Computed values

orthorhombic CuSnCd2O4 [Pmm2] by PBE -> magnetic moment 0.1 μB per atom